First-principles data

We ran rev-vdW-DF2//r2SCAN+rVV10 on tricarbonyl(trimethylenemethane)ruthenium adsorbed on a full inhibitor layer of 3-hexyne (bound by hexyne + H* → C6H11*; 2.7 per nm²) on amorphous TiO2 with 4.1 OH per 100 Å² of surface (1.46 nm² cell) (remark: not checked against measurements; one patch of a glass that a learned potential made) and found that its energy of molecular adsorption, with negative values meaning bound is -0.39 eV.

When tetrakis(ethylmethylamido)hafnium adsorbed on a full inhibitor layer of acetylacetone (enol) (bound by Hacac + NH2* → C5H7O2* + NH3; 3.4 per nm²), less one molecule per cell, on amorphous Si3N4 with 4.3 NH2 and 4.3 NH per nm² (1.16 nm² cell) is calculated with rev-vdW-DF2//r2SCAN+rVV10 (remark: not checked against measurements; crowded by its periodic images; one patch of a glass that a learned potential made; the slab has a lower form), the energy of molecular adsorption, with negative values meaning bound is -0.99 eV.

We ran ωB97M-V//r2SCAN+rVV10 on (dimethylamino)dimethyl(3,3,3-trifluoropropyl)silane adsorbed on amorphous Al2O3 with 7.2 OH per nm² (1.11 nm² cell) (remark: not checked against measurements; one patch of a glass that a learned potential made; the slab has a lower form) and found that its energy of molecular adsorption, with negative values meaning bound is -1.59 eV.

When H2 adsorbed on model native oxide of Cu: Cu2O(100), bridging OH coverage 5.6 per nm² (1.43 nm² cell) is calculated with rev-vdW-DF2//r2SCAN+rVV10 (remark: not checked against measurements), the energy of molecular adsorption, with negative values meaning bound is -0.07 eV.

When tetrakis(ethylmethylamido)hafnium adsorbed on a full inhibitor layer of butylphosphonic acid (bound by BuPO3H2 + OH* → PC4H10O3* + H2O; 3.4 per nm²) on amorphous SiO2 with 4.1 OH per nm² (1.45 nm² cell) is calculated with rev-vdW-DF2//r2SCAN+rVV10 (remark: not checked against measurements; one patch of a glass that a learned potential made; the slab has a lower form), the energy of molecular adsorption, with negative values meaning bound is -0.90 eV.

When Mo(CO)6 adsorbed on a full inhibitor layer of pyridine (bound by pyridine → C5H4N* + ½ H2; 4.7 per nm²) on pristine W(110) (1.48 nm² cell) is calculated with optB88-vdW//r2SCAN+rVV10 (remark: not checked against measurements), the energy of molecular adsorption, with negative values meaning bound is -0.54 eV.

We ran rev-vdW-DF2//r2SCAN+rVV10 on trimethylaluminium adsorbed on a full inhibitor layer of (dimethylamino)trimethylsilane (bound by SiMe3(NMe2) → SiC5H14N* + ½ H2; 1.9 per nm²), less one molecule per cell, on pristine Ru(0001) (1.57 nm² cell) (remark: not checked against measurements) and found that its energy of molecular adsorption, with negative values meaning bound is -1.54 eV.

When H2O adsorbed on a full inhibitor layer of hexamethyldisilazane (bound by SiMe3(NHSiMe3) + H* → SiC3H9* + SiC3H11N; 2.5 per nm²) on amorphous HfO2 with 6.7 OH per 100 Å² of surface (1.19 nm² cell) is calculated with ωB97M-V//r2SCAN+rVV10 (remark: r2SCAN+rVV10 missed its lab check on layers' densities and losses; one patch of a glass that a learned potential made), the energy of molecular adsorption, with negative values meaning bound is -1.02 eV.